{"formula": "Ba2LaSbO6", "sg": "R-3", "case": "K on Ba's site", "xc": "DD-RSH-CAM", "remark": "further charges may be stable", "(1+/1−) transition level above the valence band [eV]": 1.66, "(1+/1−) transition level below the conduction band [eV]": 5.58}
{"formula": "Ti2O3", "sg": "P-1", "xc": "r2SCAN+U", "Ti–O nearest-neighbor distance [angstrom]": 1.95}
{"formula": "Cd2Ge2As3P (11-1)", "sg": "No. 5", "case": "terminated by As over Ge, from the bulk band edges", "xc": "r2SCAN+rVV10", "E_vac − E_VBM [eV]": 5.1}
{"formula": "C15 Al2Ca (100)", "case": "terminated by Ca over 2 Al and, on the other side, terminated by 2 Al over Ca", "xc": "DFT (r2SCAN)", "average surface energy [J/m^2]": 1.09, "average isotropic surface stress (positive = tensile) [N/m]": 1.0}